Calculated properties

Q: What does PBEsol give for the band of the Si-O stretch of OH bonded to Si (mixed with the bend of OH bonded to Si; motion of the slab's own bonds; the higher in wavenumber of 2 such; one mode per cell) at the reacting site before the step O-H* + O-SiH3* → (O)2SiH2* + H2 (earlier: SiH3(NiPr2) binds at O-H and loses NiPr2 as HNiPr2) on amorphous SiO2 with 4.1 OH per nm² (1.5 nm² cell) (remark: one small patch, and a learned potential made the glass)?
A: The average bond length for the stretching mode is 1.604 angstrom.

Q: What does r2SCAN+rVV10 give for a single In adatom on monolayer MoTe2 (remark: this method missed its lab check on metal adatoms)?
A: The adatom adsorption energy, E_ads = E(slab+atom) − E(slab) − E(atom) is -1.314 eV.